{"formula": "Sc5Pd2Au", "sg": "I4/mcm", "case": "neutral Sc-on-Au antisite, 32-atom cell, from the pure elements", "xc": "HSE06", "remark": "doubtful: it includes the strain energy of another functional's geometry", "ΔEf [eV]": 2.34}
{"formula": "ZnCd₃Te₄", "sg": "#26", "case": "neutral Cuᵢ, pure-element reservoirs, 32-atom supercell", "xc": "PET-OMAD-S (machine-learned potential)", "ΔEf [eV]": 1.28}
{"formula": "TaW2Mo4", "sg": "I4mm", "case": "neutral W vacancy (8-fold site), 35-atom cell, from the pure elements", "xc": "PBEsol", "ΔEf [eV]": 3.94}
{"formula": "IrMgRbCl₆", "sg": "#149", "case": "neutral Krᵢ, pure-element reservoirs, 27-atom supercell", "xc": "HSE06", "remark": "doubtful: it includes the strain energy of another functional's geometry", "ΔEf [eV]": 0.65}
{"formula": "Ga4NP2As", "sg": "P3m1", "case": "neutral Ga interstitial, 32-atom cell, from the pure elements", "xc": "r²SCAN", "remark": "doubtful: a reported test of magnetic order or of stability may not show what is said of it", "ΔEf [eV]": 0.92}
{"formula": "AlIn₂N₂As", "sg": "#44", "case": "neutral V_{Al}, pure-element reservoirs, 30-atom supercell", "xc": "HSE06", "remark": "doubtful: it includes the strain energy of another functional's geometry", "ΔEf [eV]": 4.69}
{"formula": "La2Cu4AlSn3", "sg": "P-4m2", "case": "neutral Cu vacancy (site 2 of 3), 30-atom cell, from the pure elements", "xc": "r²SCAN", "ΔEf [eV]": 0.70}
{"formula": "CeBaN₂", "sg": "#194", "case": "neutral Cuᵢ, pure-element reservoirs, 32-atom supercell", "xc": "PBEsol", "ΔEf [eV]": 2.45}